{"formula": "MnFeP2", "sg": "P2_1/m, monoclinic", "xc": "r2SCAN", "plasma energy ħω_p [eV]": 1.70, "root-mean-square Fermi velocity [×10⁵ m/s]": 2.12, "resistivity–mean free path product (ρλ) [×10⁻¹⁶ Ω m²]": 39.7, "minimum plasma frequency [eV]": 1.45, "highest plasma frequency ω_p in any direction [eV]": 1.86, "resistivity–mean free path product along the best axis [×10⁻¹⁶ Ω m²]": 32.4}
{"formula": "Y2MgGa9", "sg": "P4/mmm, tetragonal", "xc": "r2SCAN", "imaginary dielectric function ε_2 (interband only) at 3 eV": 13, "imaginary dielectric function ε_2 (interband only) at 5 eV": 5.3}
{"formula": "RaPtCm2O5", "sg": "P4/mbm", "xc": "r2SCAN", "ΔH_f [eV atom⁻¹]": -2.75}
{"formula": "Bi2ClF5", "sg": "Immm, orthorhombic", "xc": "r2SCAN", "mean Bader basin volume V_Bader of Bi [Å3]": 16.3, "mean Bader basin volume V_Bader of Cl [Å3]": 28.5, "mean Bader basin volume V_Bader of F [Å3]": 13.3}
{"formula": "potarite (PdHg)", "sg": "P4/mmm, tetragonal", "xc": "r2SCAN", "imaginary dielectric function ε_2 (interband only) at 0.5 eV": 21, "imaginary dielectric function ε_2 (interband only) at 0.75 eV": 16, "imaginary dielectric function ε_2 (interband only) at 1 eV": 15, "imaginary dielectric function ε_2 (interband only) at 1.25 eV": 14, "imaginary dielectric function ε_2 (interband only) at 1.5 eV": 11, "imaginary dielectric function ε_2 (interband only) at 2 eV": 12}
{"formula": "Rh5Ir3", "sg": "Pmm2, orthorhombic", "xc": "r2SCAN", "imaginary dielectric function ε_2 (interband only) at 3 eV": 16, "imaginary dielectric function ε_2 (interband only) at 5 eV": 3.9}
{"formula": "RhTe", "sg": "P2_1/c, monoclinic", "xc": "r2SCAN", "C11 [GPa]": 173, "C12 [GPa]": 86.8, "C13 [GPa]": 83.8, "C22 [GPa]": 192, "C23 [GPa]": 77.4, "C33 [GPa]": 154}
{"formula": "GdMgPd", "sg": "P-62m, hexagonal", "xc": "r2SCAN", "imaginary dielectric function ε_2 (interband only) at 3 eV": 8.5, "imaginary dielectric function ε_2 (interband only) at 5 eV": 5.6}
{"formula": "Sr2Zn3AlGe4", "sg": "P-4m2, tetragonal", "xc": "r2SCAN", "imaginary dielectric function ε_2 (interband only) at 0.5 eV": 20, "imaginary dielectric function ε_2 (interband only) at 0.75 eV": 13, "imaginary dielectric function ε_2 (interband only) at 1 eV": 12, "imaginary dielectric function ε_2 (interband only) at 1.25 eV": 11, "imaginary dielectric function ε_2 (interband only) at 1.5 eV": 12, "imaginary dielectric function ε_2 (interband only) at 2 eV": 19}
{"formula": "K2BaSnTe4", "sg": "I-42m", "xc": "r²SCAN+rVV10", "CBM effective mass [mₑ]": 0.41}
{"formula": "Ba2YSb2", "sg": "Ibam, orthorhombic", "xc": "r²SCAN+rVV10", "unsigned on-site spin magnetic moment (Y, w/ SOC) [Bohr magnetons]": 0.29}
{"formula": "CaLa5Se8", "sg": "I-4, tetragonal", "xc": "r²SCAN+rVV10", "3d-projected local density of states at the Fermi level per eV per calcium atom": 0.19, "5d-projected local density of states at the Fermi level per eV per lanthanum atom": 1.00, "4f-projected local density of states at the Fermi level per eV per lanthanum atom": 0.33, "4p-projected local density of states at the Fermi level per eV per selenium atom": 0.065}
{"formula": "Ag6GaAl5", "sg": "C2/m, monoclinic", "xc": "r2SCAN", "average Bader charge of Ag [e]": -0.62, "average Bader charge of Ga [e]": -0.19, "average Bader charge of Al [e]": 0.78}
{"formula": "C26H20Mn2N4O12P2", "sg": "P-1, triclinic", "xc": "r²SCAN+rVV10", "nitrogen 2p occupation number per atom": 3.3, "occupied N 2p band center relative to the valence band maximum [eV]": -5.33, "hydrogen 1s occupation number per atom": 0.6, "occupied H 1s band center relative to the valence band maximum [eV]": -7.20, "manganese 3d occupation number per atom": 5.2, "occupied Mn 3d band center relative to the valence band maximum [eV]": -1.74}
{"formula": "BaCaHfSnO6", "sg": "F-43m, cubic", "xc": "r2SCAN", "tin 5p occupation number per atom": 0.9, "occupied Sn 5p band center relative to the valence band maximum [eV]": -3.84, "oxygen 2p occupation number per atom": 5.1, "occupied O 2p band center relative to the valence band maximum [eV]": -1.85}
{"formula": "Cs2MnSe2", "sg": "Ibam, orthorhombic", "xc": "r²SCAN+rVV10", "net magnetic moment μ [Bohr magnetons per atom]": 0.00}
{"formula": "Rb5N2I4", "sg": "P2/m", "xc": "r²SCAN+rVV10", "N atomic magnetic moment μ(N) [Bohr magnetons]": 0.15}
{"formula": "Cu2Fe3P6TeO24", "sg": "P1, triclinic", "xc": "HSE06", "calculated electronic band gap [eV]": 0.18}
{"formula": "Na2CaRuO4", "sg": "Imma, orthorhombic", "xc": "HSE06", "calculated electronic band gap [eV]": 2.41}
{"formula": "C23H14Br2O", "sg": "P-1", "xc": "r²SCAN+SOC", "E_g (r2SCAN+SOC) [eV]": 2.60}
{"formula": "Ta2PtTe6", "sg": "C2/m, monoclinic", "xc": "r²SCAN+rVV10", "R(450 nm) [%]": 39, "R(550 nm) [%]": 39, "R(633 nm) [%]": 42, "R(650 nm) [%]": 42}
{"formula": "FrCuZrSe3", "sg": "Cmcm, orthorhombic", "xc": "r²SCAN+rVV10", "ΔH_f [eV atom⁻¹]": -1.32}
{"formula": "NbCo5", "sg": "F-43m", "xc": "r2SCAN", "shear elastic modulus [GPa]": 66.1, "modulus of elasticity in tension [GPa]": 179, "Poisson's coefficient ν": 0.35, "D_calc [g/cm³]": 8.94, "bulk modulus (K) [GPa]": 205, "universal anisotropy": 0.00}
{"formula": "ZrCuSiP", "sg": "P4/nmm, tetragonal", "xc": "r2SCAN", "C11 [GPa]": 290, "C12 [GPa]": 81.7, "C13 [GPa]": 89.3, "C33 [GPa]": 221, "C44 [GPa]": 95.3, "C66 [GPa]": 117}